Calculated properties

Zn2SnO4 (Cmmm), Ni on Sn's site, in the growth that favours it most by r2SCAN with HSE06 band edges (remark: further charges may be stable) -> defect formation energy of the 0 charge state for EF at the valence band edge 1.91 eV, defect formation energy of the -1 charge state for EF at the valence band edge 3.22 eV, defect formation energy of the -2 charge state for EF at the valence band edge 5.49 eV
marcasite-type RuP2 (Pnnm, orthorhombic), point defect V(Ru), in the growth that favours it most by r2SCAN with HSE06 band edges -> defect formation energy of the +4 charge state for EF at the valence band edge 3.48 eV, defect formation energy of the +3 charge state for EF at the valence band edge 3.08 eV, defect formation energy of the +2 charge state for EF at the valence band edge 2.84 eV